| Compound | Case | Theory | Remark | E_b(H) referenced to H interstitial 5.0 Å inside a-InGaZnO₄, bound > 0, E_F = E_V of a-InGaZnO₄ [eV] | E_bind (> 0 if bound) relative to interstitial H 5.0 Å into amorphous InGaZnO₄, E_F at mid-gap (a-InGaZnO₄) [eV] | Energy to release H to an interstitial site 5.0 Å into amorphous InGaZnO₄, Fermi level at the CBM of amorphous InGaZnO₄ [eV] |
|---|---|---|---|---|---|---|
| (W_Ga + H) near the a-SiO₂/a-InGaZnO₄ interface (model 2) | a-InGaZnO₄ side of interface 1, d = 1.8 Å | HSE06 hybrid DFT | one site in one model; includes a wider rearrangement of the stack; an unsure charge correction; the passivant doesn't stay bonded at the defect; not checked against measurements | -0.12 | -0.12 | -0.12 |